We ran GGA-PBEsol on Ta2ScYO8 [No. 3] (biaxial ε∥ = +1.5%, (010) plane) and found that its energy relative to the unstrained cell is 5.250 meV/atom and its mean in-plane stress, positive in tension is 4.782 GPa.
We ran GGA-PBEsol on Li3N [P6/mmm] (-0.5% biaxial strain in the (0001) plane) and found that its energy relative to the unstrained cell is 0.460 meV/atom and its mean in-plane stress, positive in tension is -0.824 GPa.
We ran MACE-MPA-0 (machine-learned potential) on SrAgAs [P63/mmc] (-1.2% uniaxial strain along [1-100]) and found that its energy relative to the unstrained cell is 1.088 meV/atom and its uniaxial stress, positive in tension is -1.147 GPa.
When Si11GeN16 [No. 1] (+2% uniaxial strain parallel to [001]) is calculated with GFN1-xTB (tight binding), the energy relative to the unstrained cell is 3.312 meV/atom and the uniaxial stress, positive in tension is 4.636 GPa.